Calculated properties

PBEsol ΔSCF on r2SCAN+rVV10 geometries run on hydroxylated m-HfO2(001) at a bridging OH coverage of 7.6 nm⁻², surface Hf atom (bonded to 6 O, and to Cl of the adsorbate; 1.1 Å below the adsorbate-free surface's top heavy atom) beside intact adsorbed MoO2Cl2, adsorbed at a surface density of 0.95 × 10¹⁴ per cm² (remark: its lab check passed, but had no case like this; its calibration, in a metal, may not carry over; less sure for a transition metal in a compound) finished: Hf 4f7/2 core ionization energy (relative to the vacuum level of the surface with no adsorbate, calibrated using one experimental peak) = 20.95 eV
HSE06 ΔSCF on r2SCAN+rVV10 geometries run on amorphous SiO2 with surface densities of 2.1 OSi(CH3)3 and 2.1 OH per nm², Hf atom (bonded to 4 F, and to 2 O of the surface) of intact adsorbed HfF4, adsorbed at a surface density of 0.69 × 10¹⁴ per cm² (remark: its lab check passed, but had no case like this; one small patch, and a learned potential made the glass; the surface is metastable, as it has a lower form; its calibration, in a metal, may not carry over; less sure for a transition metal in a compound) finished: Hf 4f7/2 core ionization energy (relative to the vacuum level of the surface with no adsorbate, calibrated using one experimental peak) = 22.58 eV
PBEsol ΔSCF on r2SCAN+rVV10 geometries run on Si0.5Ge0.5(100) slab with one Si-bound OH and one Ge-bound H per dimer, alternating between the two sides of the row, Hf atom (in C8H25HfN4; bonded to 4 N, and to O of the surface) of reacted Hf(NMe2)4 (turned into C8H25HfN4 (with H from the slab, on O)), adsorbed at a surface density of 0.82 × 10¹⁴ per cm² (remark: its lab check passed, but had no case like this; one random arrangement of the alloy; its calibration, in a metal, may not carry over; other products may be lower; less sure for a transition metal in a compound) finished: Hf 4f7/2 core ionization energy (relative to the vacuum level of the surface with no adsorbate, calibrated using one experimental peak) = 19.46 eV
r2SCAN ΔSCF on r2SCAN+rVV10 geometries run on bare a-InGaZnO4, Hf atom (in C4H12HfN2; bonded to 2 N, and to 3 O of the surface) of the adsorbed product of the step Hf(NMe2)3* → Hf(NMe2)2* + NMe2* (earlier: Hf(NMe2)4 dissociates at its bond to NMe2), adsorbed at a surface density of 0.86 × 10¹⁴ per cm² (remark: its lab check passed, but had no case like this; one small patch, and a learned potential made the glass; its calibration, in a metal, may not carry over; the product may have lower forms; less sure for a transition metal in a compound) finished: Hf 4f7/2 core ionization energy (relative to the vacuum level of the surface with no adsorbate, calibrated using one experimental peak) = 21.22 eV
PBEsol ΔSCF on r2SCAN+rVV10 geometries run on bare InP(110), Hf atom (bonded to 4 N, and to P of the surface) of intact adsorbed Hf(NMe2)4, coverage 0.68 per nm² (remark: its lab check passed, but had no case like this; its calibration, in a metal, may not carry over; less sure for a transition metal in a compound) finished: Hf 4f7/2 core ionization energy (relative to the vacuum level of the surface with no adsorbate, calibrated using one experimental peak) = 20.45 eV
HSE06 ΔSCF on r2SCAN+rVV10 geometries run on amorphous Ta2O5 with 4.7 OH groups/nm², Hf atom (in C4H12HfN2; bonded to 2 N, and to 3 O of the surface) of the adsorbed product of the step O-H* + O-Hf(NMe2)3* → (O)2Hf(NMe2)2* + HNMe2 (earlier: Hf(NMe2)4 binds at O-H and loses NMe2 as HNMe2), adsorbed at a surface density of 0.79 × 10¹⁴ per cm² (remark: its lab check passed, but had no case like this; one small patch, and a learned potential made the glass; the surface is metastable, as it has a lower form; its calibration, in a metal, may not carry over; the product may have lower forms; less sure for a transition metal in a compound) finished: Hf 4f7/2 core ionization energy (relative to the vacuum level of the surface with no adsorbate, calibrated using one experimental peak) = 20.52 eV
r2SCAN ΔSCF on r2SCAN+rVV10 geometries run on Si(100)-(2×1):H,OH with one of each on every dimer and all OH along the same edge of the row, Hf atom (in C16H41HfN4; bonded to 4 N, and to O of the surface) of reacted Hf(NEt2)4 (turned into C16H41HfN4 (with H from the slab, on O)), adsorbed at a surface density of 0.42 × 10¹⁴ per cm² (remark: its lab check passed, but had no case like this; the surface is metastable, as it has a lower form; its calibration, in a metal, may not carry over; other products may be lower; less sure for a transition metal in a compound) finished: Hf 4f7/2 core ionization energy (relative to the vacuum level of the surface with no adsorbate, calibrated using one experimental peak) = 20.17 eV
PBEsol ΔSCF on r2SCAN+rVV10 geometries run on clean β-Si3N4(0001) slab, Hf atom (bonded to 3 N and C, and to 3 N of the surface) of intact adsorbed HfCp(NMe2)3, adsorbed at a surface density of 0.67 × 10¹⁴ per cm² (remark: its lab check passed, but had no case like this; the surface is metastable, as it has a lower form; partly dissociated, with a bond stretched by over 18%; its calibration, in a metal, may not carry over; at best metastable, as a reacted form is lower; less sure, as electrons probably drifted into a level that the hole pulls down; less sure for a transition metal in a compound) finished: Hf 4f7/2 core ionization energy (relative to the vacuum level of the surface with no adsorbate, calibrated using one experimental peak) = 21.86 eV